CdZnGe2As4 (I-4) | optPBE-vdW | enthalpy of formation -0.11 eV/atom
SrAlSiP3 (P21) | vdW-DF2 | enthalpy of formation -0.76 eV/atom
As2Ir2Rb (I4/mmm) | AM05 | enthalpy of formation -0.40 eV/atom
BiCu2LiS4 (I-42m) | LDA (remark: doubtful: it includes the strain energy of another functional's geometry) | enthalpy of formation -0.47 eV/atom